Simulation summary

Crystal  Symmetry  Theory  Remark  Result  experiment
TlCrS2  R-3m  DFT-HSE06  -  largest site-resolved magnetic moment 2.90 μB; magnetization 0.42 T; energetic preference for ferromagnetism over the lowest-lying alternative ordering 0.0 meV per magnetic atom  TlCrS2 (phase not stated): saturation moment per atom = 0.497 μB (powder, 3 K)
NaCrTi3O8  Cm  r2SCAN+U  the magnetic order is undecided  largest site-resolved magnetic moment 2.36 μB; magnetization 0.24 T; energetic preference for ferromagnetism over the lowest-lying alternative ordering 0.0 meV per magnetic atom  -
NiMnSrAs2  #129  DFT-r2SCAN  -  largest site-resolved magnetic moment 3.86 μB; magnetization 0.00 T; absolute spin polarisation at the Fermi level 0.0 %; energetic preference for ferromagnetism over the lowest-lying alternative ordering -429 meV per magnetic atom  -
AlMnLiSb2  #115  DFT-r2SCAN  -  largest site-resolved magnetic moment 4.11 μB; magnetization 0.00 T; energetic preference for ferromagnetism over the lowest-lying alternative ordering -196 meV per magnetic atom  -
RuLiO3  #148  DFT-r2SCAN  -  largest site-resolved magnetic moment 1.29 μB; magnetization 0.00 T; energetic preference for ferromagnetism over the lowest-lying alternative ordering -214 meV per magnetic atom  -
MnAg2TeO6  #148  DFT-PBE  -  largest site-resolved magnetic moment 2.59 μB; magnetization 0.30 T; energetic preference for ferromagnetism over the lowest-lying alternative ordering 6 meV per magnetic atom  -
BiMn3Na3P2  #12  r2SCAN+rVV10  -  largest site-resolved magnetic moment 3.89 μB; magnetization 0.00 T; energetic preference for ferromagnetism over the lowest-lying alternative ordering -454.9 meV per magnetic atom  -
ilmenite-type MnSnO3  R-3  r2SCAN+U  -  largest site-resolved magnetic moment 4.21 μB; magnetization 0.00 T; energetic preference for ferromagnetism over the lowest-lying alternative ordering -13 meV per magnetic atom  -